Simulation summary

[r2SCAN+rVV10] GeLaSeY [R3m]: n(La 5d) per atom summed over filled states = 2.0, n(La 4f) per atom summed over filled states = 0.2, occupied La 4f band centre relative to EF = -1.43 eV, n(Y 4d) per atom summed over filled states = 1.9, n(Ge 4s) per atom summed over filled states = 1.4, occupied Ge 4s band centre relative to EF = -7.41 eV
[r2SCAN+rVV10] K5CoO2S [P4/mmm]: n(S 3p) per atom summed over filled states = 5.4, normalized first moment of the occupied S 3p projected density of states about the VBM = -2.29 eV
[r2SCAN] CaIn6Sn5 [Immm]: n(Sn 5p) per atom summed over filled states = 2.4, occupied Sn 5p band centre relative to EF = -3.13 eV
[r2SCAN] FLi2O2Sc [Pmmn]: n(Sc 3d) per atom summed over filled states = 1.3, normalized first moment of the occupied Sc 3d projected density of states about the VBM = -2.19 eV, n(O 2p) per atom summed over filled states = 5.1, normalized first moment of the occupied O 2p projected density of states about the VBM = -1.59 eV, n(F 2p) per atom summed over filled states = 5.8, normalized first moment of the occupied F 2p projected density of states about the VBM = -3.51 eV
[r2SCAN+U] CuO6PdTe [C2/c]: n(Cu 3d) per atom summed over filled states = 9.1, normalized first moment of the occupied Cu 3d projected density of states about the VBM = -3.88 eV, n(Pd 4d) per atom summed over filled states = 7.8, normalized first moment of the occupied Pd 4d projected density of states about the VBM = -3.94 eV, n(Te 5s) per atom summed over filled states = 0.7, normalized first moment of the occupied Te 5s projected density of states about the VBM = -9.85 eV
[r2SCAN] AsCd2FO4 [C2/c]: n(O 2p) per atom summed over filled states = 5.1, normalized first moment of the occupied O 2p projected density of states about the VBM = -2.31 eV, n(F 2p) per atom summed over filled states = 5.8, normalized first moment of the occupied F 2p projected density of states about the VBM = -2.83 eV
[r2SCAN] O4SeTl2 [P2_12_12_1]: n(O 2p) per atom summed over filled states = 4.8, normalized first moment of the occupied O 2p projected density of states about the VBM = -2.32 eV
[r2SCAN] Ge2Mo3V3 [R32]: n(V 3d) per atom summed over filled states = 4.0, occupied V 3d band centre relative to EF = -1.93 eV, n(Mo 4d) per atom summed over filled states = 5.4, occupied Mo 4d band centre relative to EF = -2.61 eV, n(Ge 4s) per atom summed over filled states = 1.3, occupied Ge 4s band centre relative to EF = -9.98 eV
[r2SCAN] HfN6Sc2Ti3 [C2/m]: n(N 2p) per atom summed over filled states = 4.2, occupied N 2p band centre relative to EF = -5.04 eV
[r2SCAN+rVV10] AgAu2PS4 [I222]: n(Ag 4d) per atom summed over filled states = 9.9, normalized first moment of the occupied Ag 4d projected density of states about the VBM = -3.35 eV, n(Au 5d) per atom summed over filled states = 9.6, normalized first moment of the occupied Au 5d projected density of states about the VBM = -3.40 eV, n(P 3p) per atom summed over filled states = 2.8, n(S 3p) per atom summed over filled states = 4.5
[r2SCAN] As2GeHf3 [Immm]: n(As 4s) per atom summed over filled states = 1.5, occupied As 4s band centre relative to EF = -12.34 eV, n(As 4p) per atom summed over filled states = 3.8, occupied As 4p band centre relative to EF = -4.34 eV
[r2SCAN] Ca2TaIr4Ge3 [P-4m2]: n(Ta 5d) per atom summed over filled states = 3.9, occupied Ta 5d band centre relative to EF = -3.31 eV, n(Ir 5d) per atom summed over filled states = 8.2, occupied Ir 5d band centre relative to EF = -3.25 eV, n(Ge 4s) per atom summed over filled states = 1.4, occupied Ge 4s band centre relative to EF = -9.74 eV
[r2SCAN] CaGe4LaNi2 [Amm2]: n(Ge 4s) per atom summed over filled states = 1.4, occupied Ge 4s band centre relative to EF = -8.79 eV, n(Ge 4p) per atom summed over filled states = 3.0, occupied Ge 4p band centre relative to EF = -3.09 eV
[r2SCAN] TaV2Sn [P4/mmm]: n(Sn 5p) per atom summed over filled states = 3.0, occupied Sn 5p band centre relative to EF = -3.66 eV
[r2SCAN+rVV10] defect chalcopyrite Al2CdTe4: n(Cd 4d) per atom summed over filled states = 10, normalized first moment of the occupied Cd 4d projected density of states about the VBM = -8.19 eV, n(Al 3p) per atom summed over filled states = 1.8, n(Te 5s) per atom summed over filled states = 1.7, normalized first moment of the occupied Te 5s projected density of states about the VBM = -10.66 eV, n(Te 5p) per atom summed over filled states = 4.5
[r2SCAN+rVV10] C6H4N6O8Pb3 [C2/c]: n(O 2p) per atom summed over filled states = 4.8, normalized first moment of the occupied O 2p projected density of states about the VBM = -3.30 eV, n(N 2p) per atom summed over filled states = 3.9, normalized first moment of the occupied N 2p projected density of states about the VBM = -4.84 eV, n(H 1s) per atom summed over filled states = 0.4, normalized first moment of the occupied H 1s projected density of states about the VBM = -7.31 eV
[r2SCAN] GeRh3Zr2 [P6_3/mmc]: n(Ge 4p) per atom summed over filled states = 2.9, occupied Ge 4p band centre relative to EF = -4.09 eV
[r2SCAN] Cu2GaZn3 [C2/m]: n(Cu 3d) per atom summed over filled states = 9.8, occupied Cu 3d band centre relative to EF = -3.80 eV, n(Zn 3d) per atom summed over filled states = 10, occupied Zn 3d band centre relative to EF = -7.96 eV, n(Ga 4s) per atom summed over filled states = 1.5, occupied Ga 4s band centre relative to EF = -7.02 eV
[r2SCAN+rVV10] C6H10N8S2 [C2/c]: n(C 2p) per atom summed over filled states = 2.8, normalized first moment of the occupied C 2p projected density of states about the VBM = -5.35 eV, n(H 1s) per atom summed over filled states = 0.7, normalized first moment of the occupied H 1s projected density of states about the VBM = -5.39 eV, n(N 2p) per atom summed over filled states = 3.1, normalized first moment of the occupied N 2p projected density of states about the VBM = -4.40 eV
[r2SCAN] Au2Mg4Y [P4_2/mnm]: n(Y 4d) per atom summed over filled states = 2.3, occupied Y 4d band centre relative to EF = -2.04 eV, n(Au 5d) per atom summed over filled states = 9.8, occupied Au 5d band centre relative to EF = -5.20 eV
[r2SCAN] BiO5Y2 [P2_1/c]: n(O 2p) per atom summed over filled states = 4.9, occupied O 2p band centre relative to EF = -2.54 eV
[r2SCAN+rVV10] C3H12GaP [P2_1/m]: n(Ga 4s) per atom summed over filled states = 1.0, normalized first moment of the occupied Ga 4s projected density of states about the VBM = -4.93 eV, n(Ga 4p) per atom summed over filled states = 2.1, normalized first moment of the occupied Ga 4p projected density of states about the VBM = -0.48 eV, n(C 2p) per atom summed over filled states = 3.6, normalized first moment of the occupied C 2p projected density of states about the VBM = -3.98 eV
[r2SCAN] AuNi2PtSc4 [R-3m]: n(Au 5d) per atom summed over filled states = 9.5, occupied Au 5d band centre relative to EF = -5.58 eV
[r2SCAN] HfIr2Ru [P4/mmm]: n(Hf 5d) per atom summed over filled states = 3.0, occupied Hf 5d band centre relative to EF = -3.07 eV, n(Ru 4d) per atom summed over filled states = 7.3, occupied Ru 4d band centre relative to EF = -2.40 eV, n(Ir 5d) per atom summed over filled states = 7.9, occupied Ir 5d band centre relative to EF = -3.04 eV
[r2SCAN] Ba2AgGa [P4/mmm]: n(Ba 5p) per atom summed over filled states = 6.0, occupied Ba 5p band centre relative to EF = -14.06 eV, n(Ag 4d) per atom summed over filled states = 9.9, occupied Ag 4d band centre relative to EF = -4.74 eV, n(Ga 4s) per atom summed over filled states = 1.7, occupied Ga 4s band centre relative to EF = -5.55 eV
[r2SCAN] LaRhRuSi2 [I-4m2]: n(Rh 4d) per atom summed over filled states = 8.3, occupied Rh 4d band centre relative to EF = -3.30 eV, n(Si 3p) per atom summed over filled states = 2.7, occupied Si 3p band centre relative to EF = -3.56 eV
[r2SCAN] AgGa3Sc2 [P3m1]: n(Ga 4p) per atom summed over filled states = 2.5, occupied Ga 4p band centre relative to EF = -3.02 eV
[r2SCAN] O6Pm2U [Immm]: n(Pm 5d) per atom summed over filled states = 1.2, normalized first moment of the occupied Pm 5d projected density of states about the VBM = -2.68 eV, n(U 6d) per atom summed over filled states = 1.5, normalized first moment of the occupied U 6d projected density of states about the VBM = -3.50 eV, n(U 5f) per atom summed over filled states = 2.4, normalized first moment of the occupied U 5f projected density of states about the VBM = -1.80 eV
[r2SCAN+U] FeO6PdTe [C2]: n(Fe 3d) per atom summed over filled states = 6.1, normalized first moment of the occupied Fe 3d projected density of states about the VBM = -3.56 eV, n(Pd 4d) per atom summed over filled states = 7.9, normalized first moment of the occupied Pd 4d projected density of states about the VBM = -4.71 eV, n(Te 5s) per atom summed over filled states = 0.7, normalized first moment of the occupied Te 5s projected density of states about the VBM = -10.75 eV
[r2SCAN] Ge3Mn2Ti3 [P6_3/mcm]: n(Ti 3d) per atom summed over filled states = 3.0, occupied Ti 3d band centre relative to EF = -1.82 eV, n(Mn 3d) per atom summed over filled states = 5.7, occupied Mn 3d band centre relative to EF = -2.86 eV, n(Ge 4s) per atom summed over filled states = 1.4, occupied Ge 4s band centre relative to EF = -9.53 eV
[r2SCAN+rVV10] Sn2TeSe3 [Pm]: n(Sn 5s) per atom summed over filled states = 1.3, normalized first moment of the occupied Sn 5s projected density of states about the VBM = -7.78 eV, n(Sn 5p) per atom summed over filled states = 2.1, n(Te 5s) per atom summed over filled states = 1.8, normalized first moment of the occupied Te 5s projected density of states about the VBM = -10.62 eV, n(Te 5p) per atom summed over filled states = 4.2
[r2SCAN] CsCeF5 [P21/c]: n(Cs 5p) per atom summed over filled states = 5.9, normalized first moment of the occupied Cs 5p projected density of states about the VBM = -4.09 eV, n(Ce 5d) per atom summed over filled states = 1.1, normalized first moment of the occupied Ce 5d projected density of states about the VBM = -2.30 eV, n(Ce 4f) per atom summed over filled states = 0.8, normalized first moment of the occupied Ce 4f projected density of states about the VBM = -1.19 eV